Simulation summary

Calculations on In2Ga2NSb3 (P3m1) (+3.6% shear strain between [11-20] and [0001]) with PBEsol yield a DOS within ~0.2 eV of E_F of 0.196 states/eV per atom, an energy difference ΔE with respect to the unstrained lattice of 2.146 meV/atom and a shearing stress (τ) of 0.734 GPa.